Relaxed structures from a DFT study of SiI3N(CH3)2 adsorbed on Si-terminated HfSi(210) (axes b < c < a)

They can include metastable forms and reference structures, such as a clean host or a free molecule. Learned potentials proposed many of the starting structures, and made any amorphous part.

A slab (C2H6Hf24I3NSi25), relaxed in rev-vdW-DF2 with the first 20 atoms held:
61
Lattice="11.48 0 0 -4.7718 9.3161 0 0 0 25" pbc="T T F"
Si 0.788 1.233 6
Si 4.815 4.577 6
Si -1.598 5.891 6
Si 2.429 9.235 6
Hf 9.566 1.217 6.156
Hf 3.223 2.393 6.156
Hf 7.18 5.875 6.156
Hf 0.837 7.051 6.156
Hf 6.514 2.595 6.669
Hf 0.172 3.771 6.669
Hf 4.129 7.253 6.669
Hf -2.214 8.428 6.669
Si 4.923 0.411 6.825
Si 8.95 3.754 6.825
Si 2.537 5.069 6.825
Si 6.564 8.412 6.825
Si 2.329 3.303 8.543
Si 7.395 4.618 8.543
Si -0.057 7.961 8.543
Si 5.009 9.276 8.543
Hf 4.694 4.61 8.748
Hf 2.306 9.294 8.723
Hf 0.739 1.112 8.761
Hf -1.653 5.78 8.764
Hf 4.033 1.348 9.246
Hf 1.636 5.987 9.199
Hf 6.801 7.145 9.236
Hf 9.174 2.492 9.274
Si 4.076 7.178 9.32
Si 6.468 2.526 9.402
Si 0.072 3.764 9.365
Si -2.316 8.441 9.399
Si 2.529 7.931 11.112
Hf 2.269 3.357 11.168
Hf 7.382 4.559 11.193
Hf -0.146 8.017 11.181
Hf 4.957 9.177 11.215
Si -0.148 2.108 11.265
Si 4.974 3.324 11.37
Si -2.535 6.773 11.353
Hf 4.361 5.911 11.613
Hf 6.771 1.201 11.728
Hf -0.752 4.825 11.68
Hf 1.55 0.14 11.783
Si 1.669 5.9 12.01
Si 6.654 7.182 12.029
Si 4.003 1.212 12.068
Si 9.069 2.641 12.149
I 3.478 9.076 13.961
Si 9.914 2.291 14.472
I 0.762 0.895 14.624
I -0.508 4.802 14.591
H 8.114 4.088 15.554
N 9.189 2.329 16.04
H 7.126 2.784 16.272
C 8.114 3.282 16.301
H 10.068 0.56 16.784
H 8.302 0.665 17.025
C 9.243 1.248 17.009
H 8.242 3.741 17.297
H 9.405 1.662 18.02

A slab (C2H6Hf24I3NSi25), relaxed in rev-vdW-DF2 with the first 20 atoms held:
61
Lattice="11.48 0 0 -4.7718 9.3161 0 0 0 25" pbc="T T F"
Si 0.788 1.233 6
Si 4.815 4.577 6
Si -1.598 5.891 6
Si 2.429 9.235 6
Hf 9.566 1.217 6.156
Hf 3.223 2.393 6.156
Hf 7.18 5.875 6.156
Hf 0.837 7.051 6.156
Hf 6.514 2.595 6.669
Hf 0.172 3.771 6.669
Hf 4.129 7.253 6.669
Hf -2.214 8.428 6.669
Si 4.923 0.411 6.825
Si 8.95 3.754 6.825
Si 2.537 5.069 6.825
Si 6.564 8.412 6.825
Si 2.329 3.303 8.543
Si 7.395 4.618 8.543
Si -0.057 7.961 8.543
Si 5.009 9.276 8.543
Hf 4.69 4.617 8.732
Hf 2.307 9.271 8.733
Hf 0.736 1.115 8.763
Hf -1.648 5.768 8.759
Hf 4.017 1.341 9.166
Hf 1.635 6.001 9.201
Hf 9.185 2.49 9.259
Hf 6.792 7.141 9.258
Si -2.316 8.415 9.347
Si 6.465 2.5 9.365
Si 0.074 3.771 9.386
Si 4.076 7.165 9.374
Si 5.012 3.29 11.183
Hf 2.257 3.382 11.235
Hf 7.398 4.527 11.19
Hf -0.143 8.041 11.2
Si 2.612 7.965 11.212
Hf 5.013 9.191 11.193
Si -0.146 2.097 11.37
Si -2.526 6.745 11.352
Hf 1.554 0.078 11.614
Hf 6.704 1.183 11.701
Hf -0.826 4.739 11.733
Hf 4.374 5.84 11.695
Si 3.908 1.264 11.869
Si 1.57 5.941 12.013
Si 9.005 2.501 12.075
Si 6.648 7.184 12.081
I 3.567 4.099 14.08
I 0.738 8.974 14.117
Si 1.538 6.322 14.479
I -0.733 4.987 14.702
H 3.418 8.11 15.404
N 2.159 6.546 16.086
H 4.276 6.765 16.205
C 3.354 7.378 16.222
H 1.14 4.957 17.034
H 2.921 4.858 17.137
C 2.056 5.551 17.143
H 3.32 7.931 17.176
H 2.029 6.056 18.123

A slab (C2H6Hf24I3NSi25), relaxed in rev-vdW-DF2 with the first 20 atoms held:
61
Lattice="11.48 0 0 -4.7718 9.3161 0 0 0 25" pbc="T T F"
Si 0.788 1.233 6
Si 4.815 4.577 6
Si -1.598 5.891 6
Si 2.429 9.235 6
Hf 9.566 1.217 6.156
Hf 3.223 2.393 6.156
Hf 7.18 5.875 6.156
Hf 0.837 7.051 6.156
Hf 6.514 2.595 6.669
Hf 0.172 3.771 6.669
Hf 4.129 7.253 6.669
Hf -2.214 8.428 6.669
Si 4.923 0.411 6.825
Si 8.95 3.754 6.825
Si 2.537 5.069 6.825
Si 6.564 8.412 6.825
Si 2.329 3.303 8.543
Si 7.395 4.618 8.543
Si -0.057 7.961 8.543
Si 5.009 9.276 8.543
Hf 4.686 4.614 8.746
Hf -1.645 5.778 8.747
Hf 2.307 9.272 8.725
Hf 0.727 1.113 8.768
Hf 4.021 1.327 9.213
Hf 9.19 2.489 9.236
Hf 1.653 6.004 9.199
Hf 6.789 7.137 9.248
Si 0.081 3.774 9.348
Si -2.326 8.421 9.346
Si 6.468 2.507 9.372
Si 4.085 7.177 9.411
Si 5.008 3.276 11.216
Hf 7.358 4.582 11.177
Hf -0.155 8.004 11.153
Si 2.546 7.958 11.193
Hf 4.974 9.216 11.245
Hf 2.25 3.363 11.277
Si -2.551 6.764 11.346
Si -0.138 2.114 11.411
Hf 1.581 0.094 11.621
Hf -0.794 4.792 11.595
Hf 6.787 1.21 11.723
Hf 4.29 5.856 11.833
Si 9.05 2.708 11.936
Si 4.032 1.162 12.003
Si 1.533 5.938 11.983
Si 6.627 7.209 12.069
I 8.507 0.414 14.066
I 3.408 3.79 14.085
Si 3.727 6.848 14.362
H 6.196 5.63 14.647
I 1.375 6.955 15.431
C 6.077 6.114 15.627
N 4.793 6.798 15.716
H 6.917 6.821 15.759
H 6.151 5.336 16.409
C 4.578 7.407 17.019
H 3.625 7.947 17.048
H 5.393 8.118 17.248
H 4.562 6.638 17.813

A slab (C2H6Hf24I3NSi25), relaxed in rev-vdW-DF2 with the first 20 atoms held:
61
Lattice="11.48 0 0 -4.7718 9.3161 0 0 0 25" pbc="T T F"
Si 0.788 1.233 6
Si 4.815 4.577 6
Si -1.598 5.891 6
Si 2.429 9.235 6
Hf 9.566 1.217 6.156
Hf 3.223 2.393 6.156
Hf 7.18 5.875 6.156
Hf 0.837 7.051 6.156
Hf 6.514 2.595 6.669
Hf 0.172 3.771 6.669
Hf 4.129 7.253 6.669
Hf -2.214 8.428 6.669
Si 4.923 0.411 6.825
Si 8.95 3.754 6.825
Si 2.537 5.069 6.825
Si 6.564 8.412 6.825
Si 2.329 3.303 8.543
Si 7.395 4.618 8.543
Si -0.057 7.961 8.543
Si 5.009 9.276 8.543
Hf 0.743 1.107 8.746
Hf 4.691 4.623 8.739
Hf -1.648 5.775 8.748
Hf 2.304 9.263 8.757
Hf 4.025 1.335 9.238
Hf 9.171 2.48 9.216
Hf 1.652 6.002 9.236
Hf 6.803 7.135 9.22
Si 0.069 3.772 9.324
Si 6.45 2.511 9.368
Si 4.078 7.185 9.406
Si -2.31 8.435 9.4
Si -0.147 2.138 11.22
Si 4.963 3.322 11.22
Hf 2.23 3.378 11.156
Hf 7.398 4.525 11.154
Hf -0.129 8.005 11.19
Si -2.527 6.751 11.346
Hf 5.016 9.197 11.267
Si 2.588 7.98 11.38
Hf -0.806 4.759 11.607
Hf 1.496 0.079 11.741
Hf 6.785 1.247 11.709
Hf 4.335 5.832 11.749
Si 9.09 2.574 12.006
Si 1.555 5.877 12.032
Si 6.653 7.071 11.96
Si 3.947 1.198 12.104
I -0.106 0.301 14.17
Si 4.253 2.06 14.298
I 4.345 4.693 14.585
I 6.83 1.35 14.68
H -0.912 8.784 14.93
N 3.349 1.415 15.6
C -1.335 9.285 15.814
H -2.341 8.869 15.986
H 2.627 3.193 16.48
C 2.714 2.123 16.702
H -0.692 9.051 16.683
H 1.699 1.722 16.861
H 3.287 2.001 17.64

A slab (C2H6Hf24I3NSi25), relaxed in rev-vdW-DF2 with the first 20 atoms held:
61
Lattice="11.48 0 0 -4.7718 9.3161 0 0 0 25" pbc="T T F"
Si 0.788 1.233 6
Si 4.815 4.577 6
Si -1.598 5.891 6
Si 2.429 9.235 6
Hf 9.566 1.217 6.156
Hf 3.223 2.393 6.156
Hf 7.18 5.875 6.156
Hf 0.837 7.051 6.156
Hf 6.514 2.595 6.669
Hf 0.172 3.771 6.669
Hf 4.129 7.253 6.669
Hf -2.214 8.428 6.669
Si 4.923 0.411 6.825
Si 8.95 3.754 6.825
Si 2.537 5.069 6.825
Si 6.564 8.412 6.825
Si 2.329 3.303 8.543
Si 7.395 4.618 8.543
Si -0.057 7.961 8.543
Si 5.009 9.276 8.543
Hf 4.693 4.616 8.739
Hf -1.639 5.772 8.748
Hf 0.737 1.119 8.765
Hf 2.31 9.27 8.752
Hf 4.027 1.349 9.234
Hf 9.19 2.483 9.24
Hf 1.649 6.007 9.225
Hf 6.803 7.139 9.227
Si 6.461 2.524 9.346
Si 0.082 3.777 9.406
Si 4.085 7.179 9.4
Si -2.308 8.434 9.377
Hf 2.263 3.355 11.188
Hf 7.409 4.525 11.171
Hf -0.111 8.019 11.174
Hf 5.021 9.188 11.184
Si 4.978 3.331 11.312
Si -2.512 6.752 11.274
Si 2.594 7.99 11.346
Si -0.126 2.09 11.361
Hf 6.759 1.243 11.615
Hf 1.612 0.104 11.749
Hf -0.81 4.775 11.825
Hf 4.357 5.886 11.807
Si 4.036 1.235 12.032
Si 9.058 2.495 12.028
Si 1.603 5.896 12.001
Si 6.716 7.166 12.04
I -1.249 5.243 14.601
I 4.37 5.721 14.619
I 1.612 0.099 14.69
Si 7.494 6.824 14.923
H 7.038 4.609 16.24
N 7.469 6.645 16.64
C 7.225 5.276 17.095
H -3.624 8.586 17.374
H 8.103 4.888 17.642
C -3.739 7.559 17.737
H 6.343 5.238 17.756
H -2.815 7.268 18.269
H 6.909 7.539 18.463
